Task: estimate the ωB97M-V/SMD//B3LYP-D4 result for the aqueous cleavage of the Hf-O bond of Hf(OH)3-OZr(OH)3 (a cluster model of doped or mixed HfO2) by water (3 further explicit waters, in pure water, hydrolysis) (remark: this method missed its lab check; the metal has fewer neighbors than in many solids, so may react far more easily than its film; the metal may hold too few waters; ωB97M-V's barriers on metals are below measured ones; forms with a further bridge, which can be much lower, were left out).
Answer: overall free-energy barrier ΔG‡ (25 °C, largest climb from the reactants or any earlier minimum) 54.8 kJ mol⁻¹ and log₁₀(k_TST/s⁻¹) per bond (pure H₂O, 25 °C) 3.2

Q: What does LC-ωPBE-D3(BJ)/SMD//B3LYP-D4 give for the breaking of the Si-Ge bond in a cluster model of SiGe, SiF3-Ge(SiH3)3, on reaction with HF in the aqueous phase (3 further explicit waters, etchant at 1 mol/L, an alternative to the lowest path found, associative path) (remark: this method missed its lab check; ωB97M-V's barriers for Ge and SiGe are far above those from measured etch rates)?
A: The overall free-energy barrier ΔG‡ (25 °C, largest climb from the reactants or any earlier minimum) is 92.7 kJ mol⁻¹.

Task: estimate the LC-ωPBE-D3(BJ)/SMD//B3LYP-D4 result for the breaking of the Al-N bond in a cluster model of AlN, AlCl2(H2O)-NH2, on reaction with HBr in the aqueous phase (3 further explicit waters, etchant at 1 mol/L, its parts already together, a path on which the metal first binds the new group) (remark: this method missed its lab check; the metal has fewer neighbors than in many solids, so may react far more easily than its film; the metal may hold too few waters; ωB97M-V's barriers on metals are below measured ones).
Answer: overall free-energy barrier ΔG‡ (25 °C, largest climb from the reactants or any earlier minimum) 93.6 kJ mol⁻¹ and log10 of the pseudo-first-order Eyring rate constant per bond in s⁻¹ at 25 °C and 1 mol/L preassociated etchant -3.6

Task: estimate the PBE0-D3(BJ)/SMD//B3LYP-D4 result for the aqueous cleavage of the Si-O bond of Si(OSiH3)(CH3)2-OSiH3 (a cluster model of a low-k organosilicate) by water (helped by NH3) (3 further explicit waters, etchant at 1 mol/L, associative path) (remark: this method missed its lab check).
Answer: overall free-energy barrier ΔG‡ (25 °C, largest climb from the reactants or any earlier minimum) 86.8 kJ mol⁻¹ and log10 of the Eyring rate constant per bond (s⁻¹) at 25 °C and 1 M etchant -2.4